Simulation summary

With r2SCAN meta-GGA, we obtain for RbAcMo₂O₈ [I4̄m2, No. 119] a formation energy of -2.60 eV per atom.